DFT results

| Compound | Symmetry | Functional | Remark | Bulk over shear modulus | Longitudinal sound speed [km/s] | Transverse sound speed [km/s] | Mean sound speed [km/s] | Debye temperature [K] | Minimum lattice thermal conductivity [W/(m K)] |
|---|---|---|---|---|---|---|---|---|---|
| rhombohedral Sc4Co2RuSn | R-3m, No. 166 | r²SCAN | metallic, and in good metals electrons carry most of the heat | 1.77 | 5.38 | 3.05 | 3.40 | 387 | 0.94 |
| hexagonal Ti6InSb2 | P-62m, No. 189 | r²SCAN | metallic, and in good metals electrons carry most of the heat | 2.66 | 5.29 | 2.65 | 2.97 | 331 | 0.83 |
| tetragonal Hf3TiZn2 | P4mm, No. 99 | r²SCAN | metallic, and in good metals electrons carry most of the heat | 1.85 | 4.38 | 2.46 | 2.73 | 307 | 0.73 |
| lacunar spinel AlV4S8 | F-43m, No. 216 | r²SCAN | - | 1.66 | 6.44 | 3.73 | 4.14 | 474 | 1.1 |
| Ag3SeF2 | Immm | r²SCAN | metallic, and in good metals electrons carry most of the heat | 7.88 | 3.37 | 1.11 | 1.26 | 147 | 0.47 |
| cubic TmRh3C | Pm-3m, No. 221 | r²SCAN | metallic, and in good metals electrons carry most of the heat | 2.52 | 5.40 | 2.75 | 3.08 | 381 | 1.0 |
| tetragonal Hf5Zn4In | P4/mmm, No. 123 | r²SCAN | metallic, and in good metals electrons carry most of the heat | 2.71 | 3.95 | 1.96 | 2.20 | 249 | 0.63 |
| tetragonal MgTiPdIn | P4mm, No. 99 | r²SCAN | metallic, and in good metals electrons carry most of the heat | 2.16 | 4.56 | 2.44 | 2.73 | 309 | 0.76 |
| tetragonal Y2ScAuO | P4/mmm, No. 123 | r²SCAN | metallic, and in good metals electrons carry most of the heat | 1.82 | 4.93 | 2.78 | 3.09 | 343 | 0.81 |
| double perovskite Sr2DySbO6 | - | r²SCAN | - | 1.86 | 6.21 | 3.47 | 3.86 | 477 | 1.3 |
| tetragonal HfZrO4 | I41md, No. 109 | r²SCAN | - | 2.90 | 5.86 | 2.85 | 3.20 | 426 | 1.3 |
| cubic NbNi2Zn | Fm-3m, No. 225 | r²SCAN | metallic, and in good metals electrons carry most of the heat | 3.77 | 5.48 | 2.42 | 2.74 | 347 | 1.0 |
| rhombohedral ScNb3Fe8 | R3m, No. 160 | r²SCAN | metallic, and in good metals electrons carry most of the heat | 1.68 | 6.03 | 3.48 | 3.86 | 478 | 1.3 |
| C20H24Cl2N8Ru | I4 | r2SCAN+rVV10 | - | 3.21 | 3.15 | 1.48 | 1.66 | 230 | 0.74 |
| trigonal AlSnO3 | P-31m, No. 162 | r²SCAN | - | 2.34 | 6.27 | 3.27 | 3.66 | 454 | 1.2 |
| rhombohedral GdH2Br | R-3m, No. 166 | r2SCAN+rVV10 | - | 1.58 | 3.41 | 1.99 | 2.21 | 261 | 0.65 |